Simulation summary

According to HSE06 (partly with r²SCAN force constants) + T-matrix and Boltzmann transport, Ir on Ge's site in diamond-cubic Ge [Fd-3m] (neutral, 1 unpaired electron, 1e20 defects/cm³) (remark: the same calculation in r2SCAN missed its lab check; leaves out scattering by the defect's spin or reorientation; from a small supercell, whose images affect the defect strongly) has a LTC at 300 K with the defect modelled solely by its mass difference ΔM of 43.8 W m-1 K-1 and a κL (300 K, defect IFC perturbation only) of 34.3 W m-1 K-1.

At the r²SCAN+rVV10 level, a C atom (in C9H23HfN3; bonded to 3 H and N; one of 3 alike) of the adsorbed product of the step O-Hf(NEtMe)3* + O → O-Hf(NEtMe)2(NMeCHMe)* + OH (earlier: Hf(NEtMe)4 binds at O-H and loses NEtMe as HNEtMe) on hydroxylated monoclinic HfO2(-111) surface (2.3 terminal OH/nm², 2.3 bridging OH/nm²) (at a coverage of 0.76/nm²) (remark: the product may have lower forms) shows a shortest C-H bond distance of 1.09 Å, a maximum C–H bond length of 1.10 Å, a bonded C–N distance of 1.48 Å and a perpendicular height above the outermost heavy atom of the adsorbate-free substrate of 1.2 Å.

According to r2SCAN, an O atom (bonded to 4 Zn; 3.66 Å from the defect) at an O vacancy (charge +2; the missing O was bonded to 1 Ga and 2 Zn; nearest metals Zn at 2.0 Å, Zn at 2.7 Å, Ga at 2.7 Å, Zn at 2.8 Å and Zn at 3.0 Å) in a-GaZnO (Ga:Zn = 1:5) (remark: not checked against measurements; a learned potential made the glass; includes a lasting rearrangement of the glass; without the cell's charged background, about 0.2 eV higher per unit of positive charge; with the core hole its sign may differ) has an initial-state O 1s binding energy relative to the average for oxygen in the defect-free film of -0.23 eV and an O 1s binding energy shift in the initial-state approximation, relative to the same atom without the defect of 0.13 eV.

According to r2SCAN, the N–C complex (N_O–C_O) in corundum (alumina) (lowest-energy configuration for each charge state) (remark: the supercell may bias an open shell's anisotropy; not checked against measurements) has a dE_f/dε for biaxial strain in the (001) plane, tension positive, q = 0 of -213 meV/%, a rate of change of the formation energy with uniaxial-stress tensile strain along [100], q = 0, lowest value over orientations of -101 meV/% and a highest slope of formation energy vs. tensile strain among defect orientations, uniaxial stress along [100], charge 0 of -48 meV/%.

According to r2SCAN, an O atom (bonded to 3 In; 3.19 Å from the defect) at an O vacancy (charge 0; the missing O was bonded to 3 In and 1 Ga; nearest metals Ga at 1.7 Å, In at 1.9 Å, In at 2.4 Å, In at 2.9 Å and In at 3.5 Å) in amorphous phase of In-Ga-Zn-O with 10:1:1 cation stoichiometry (remark: such values missed their lab check; a learned potential made the glass) has a C_Q (e²qQ/h) of ¹⁷O of 5.97 MHz and an electric field gradient asymmetry parameter of 0.22.

At the LDA level, scandium and molybdenum co-doped Hf0.5Zr0.5O2, monoclinic P21/c polymorph, 12.5% and 6.25% of cation sites respectively (0 GPa, Hf13Zr13Sc4Mo2O64 quasirandom supercell, single configuration) shows a mean static dielectric constant at fixed strain of 19.9, a lowest eigenvalue of the clamped static dielectric tensor of 16.0, an intermediate principal static dielectric constant at constant strain of 20.7 and a largest principal static dielectric constant at fixed strain of 23.0.

According to ωB97M-V//r²SCAN+rVV10, ZrCp(NMe2)3 adsorbed on hydroxylated wurtzite ZnO(0001), with 5.6 bridging OH per nm² (molecular adsorption, coverage 0.92 nm⁻²) (remark: not checked against measurements; partly dissociated, with a bond stretched by over 18%; the slab has an unscreened polarization field; a bond of the surface opens) has a binding energy to the surface (negative if bound) of -2.47 eV.

According to r²SCAN with semicore states, an O atom (bonded to 2 Ga and 1 Zn at 1.81 to 2.07 Å) in amorphous phase of In-Ga-Zn-O with 1:4:1 cation stoichiometry (defect-free, melt-quenched sample 3) (remark: such values missed their lab check; a learned potential made the glass) has a C_Q (e²qQ/h) of ¹⁷O of 6.08 MHz.